Simulation summary

- non-crystalline SiO2 with 4.1 surface OH groups per square nanometer, (cyclopentadienyl)trimethoxohafnium adsorbed on a full inhibitor layer of acetic acid (bound by AcOH + OH* → C2H3O2* + H2O; 3.4 per nm²), 1.45 nm² surface unit cell: transition-state theory on ωB97M-V//r2SCAN+rVV10 (remark: not checked against measurements; one patch of a glass that a learned potential made; the slab has a lower form; with estimated vibrations) log10[k_des,mol (s⁻¹)] at 150 °C 12.9
- bare Cu(111), tetrakis(tert-butoxo)hafnium adsorbed on a full inhibitor layer of 3-hexyne (bound by hexyne → C6H9* + ½ H2; 2.7 per nm²), 1.48 nm² cell: transition-state theory on rev-vdW-DF2//r2SCAN+rVV10 (remark: not checked against measurements; the inhibitors move aside, over an unknown barrier; with estimated vibrations) log10[k_des,mol (s⁻¹)] at 150 °C 11.5